DFT results

Task: estimate the LAK on r2SCAN geometries result for an In atom (bonded to 6 O; 3.15 Å from the defect) at interstitial H (charge +1; as a hydroxyl; nearest metals Ga at 2.4 Å, Zn at 2.5 Å, Zn at 2.7 Å, Zn at 2.8 Å and Ga at 3.0 Å) in amorphous InGaZnO₄ (a-InGaZnO₄) (remark: such values missed their lab check, which had only other elements; a learned potential made the glass).
Answer: quadrupole coupling C_Q of ¹¹⁵In -89 MHz